When a (100) slab of Cu2CdGeTe2Se2 (C2) is calculated with r2SCAN+rVV10, the χ (semilocal DFT) is 4.36 eV and the E_vac − E_VBM (semilocal DFT) is 4.69 eV.